{"formula": "Al7Te10", "sg": "R32, #155", "xc": "r2SCAN+rVV10 and r2SCAN", "maximum e33 over all directions [C/m²]": 0.05, "maximum longitudinal piezoelectric coefficient d33* [pC/N]": 1.5, "largest piezoelectric shear constant d [pC/N]": 3.1, "absolute value of the hydrostatic piezoelectric charge coefficient [pC/N]": 0.0, "longitudinal g_max [mV m/N]": 19.1, "(k_t²)_max [%]": 0.1}